DFT results

crystal, symmetry, system, method, remark, maximum zone-center phonon frequency (no LO-TO splitting) [cm⁻¹]
BaIr, R-3m, -, HSE06 hybrid DFT, without LO-TO splitting, 120
thortveitite-type O7Si2Y2, -, -2% biaxial strain parallel to (001), r2SCAN meta-GGA, without LO-TO splitting, 1114